Calculations on an O atom (bonded to 3 Ga; 3.77 Å from the defect) at interstitial H (charge -1; as H on metal; nearest metals Ga at 1.6 Å, Ga at 2.3 Å, Ga at 2.6 Å, Ga at 2.7 Å and Ga at 3.1 Å) in amorphous-phase Ga₂O₃ with HSE06 on r2SCAN geometries (remark: such values missed their lab check; a learned potential made the glass; usually not the lowest form at this charge; includes a lasting rearrangement of the glass) yield a ¹⁷O quadrupole coupling C_Q (eQV_zz/h) of 5.84 MHz.
Calculations on HCHO* dissociation to CH₂* + O* on the TiN(100) surface exposing both N and Ti with rev-vdW-DF2 (remark: this method missed its lab check; the barrier may be too low, as DFT didn't follow the whole path) yield a forward activation barrier from the adsorbed reactant of 1.04 eV and an E_TS relative to the gas-phase reactant of -0.24 eV.
With PBEsol Born charges, we obtain for the cell's unreacted N-H bonds (4, held in place) around the step N-H* + HfCl4 → N-HfCl3* + HCl on NH₂/H-terminated AlN(10-10) (one NH₂ on each surface Al, one H on each surface N) (in-plane cell area of 0.9 nm²) (remark: not checked against measurements; the product may have lower forms; rough, from few k-points) a sum of the infrared intensities of their stretching vibrations after the step, for light polarized along the surface normal of 80 km/mol.
Calculations on SiH₃SiH₂* decomposition to SiH₃* + SiH₂* on an Ni-terminated δ-Ni₂Si(100) slab with axes labelled so that b < a < c with rev-vdW-DF2 (remark: the barrier may be too low, as DFT didn't follow the whole path) yield a d_TS(Si–Si) of the breaking bond of 3.44 Å, a magnitude of the imaginary vibrational wavenumber at the saddle point, slab kept rigid of 36 cm⁻¹, a net Bader charge on the adsorbate in the activated complex of 0.35 e and a zero-point energy correction to the forward activation energy of -0.05 eV.